formula & system & theory & remark & Zn 1s BE shift (initial state only) vs. mean Zn BE of the defect-free film [eV] & initial-state Zn 1s core-level shift (CLS) from the same atom's binding energy in the pristine structure [eV] \\
\hline
amorphous form of InGaZnO4 & Zn atom (bonded to 5 O; 3.54 Å from the defect) at an O vacancy holding one H (charge -1; as H on metal; the missing O was bonded to 1 In and 3 Zn; nearest metals In at 1.4 Å, Zn at 2.2 Å, Zn at 2.4 Å, Zn at 3.0 Å and In at 3.2 Å) & DFT-r2SCAN & not checked against measurements; a learned potential made the glass; metals trap two of the electrons, and in HSE06 such forms are almost never as stable as charge +1; includes a lasting rearrangement of the glass; without the cell's charged background, about 0.2 eV higher per unit of positive charge; with the core hole its sign may differ & 0.19 & -0.07 \\